Calculated properties

orthorhombic Pbca (antipolar) HfO₂ doped with V at a 12.5% cation-site fraction, charge balanced by cation vacancies at a 3.12% cation-site fraction, unstressed, disorder represented by a single Hf₂₇V₄O₆₄ quasirandom cell
functional: r2SCAN+rVV10
mean Bader charge of V: 2.33 e
mean Bader charge of Hf: 2.73 e
mean Bader charge of O: -1.29 e

polar orthorhombic (Pca21) HfO2 with V on 3.12% of the cation sites and N on 1.56% of the anion sites, stress-free, one quasi-random Hf31VO63N cell
functional: r2SCAN+rVV10
mean Bader charge of V: 2.19 e
mean Bader charge of Hf: 2.73 e
mean Bader charge of O: -1.36 e
mean Bader charge of N: -1.18 e